DFT results

Crystal; System; Functional; Remark; ¹⁷O quadrupole coupling C_Q (eQV_zz/h) [MHz]; Electric-field-gradient (EFG) asymmetry η
amorphous In-Ga-Zn oxide (In:Ga:Zn = 2:3:1); "O atom (bonded to 3 In; 3.57 Å from the defect) at an O vacancy (charge 0; the missing O was bonded to 2 In and 1 Ga; nearest metals Ga at 1.5 Å, In at 1.7 Å, In at 2.5 Å, Ga at 2.8 Å and Zn at 3.1 Å)"; r2SCAN; "such values missed their lab check; a learned potential made the glass"; 5.97; 0.21
amorphous In-Ga-Zn oxide (In:Ga:Zn = 3:2:1); "O atom (bonded to 3 In and 1 Ga; 2.75 Å from the defect) at an O vacancy holding two H (charge +2; as one H on metal and a hydroxyl; the missing O was bonded to 3 In and 1 Ga; nearest metals In at 2.1 Å, In at 2.2 Å, Ga at 2.4 Å, In at 2.4 Å and Ga at 3.7 Å)"; r2SCAN; "such values missed their lab check; a learned potential made the glass"; -1.51; 0.30